crystal, symmetry, theory, theoretical bandgap energy [eV]
Cs3AgS, Pm-3m, PBE, 1.0
GaLi₂NaP₂, "P-4m2, tetragonal", an optimally tuned hybrid with spin-orbit coupling, 1.8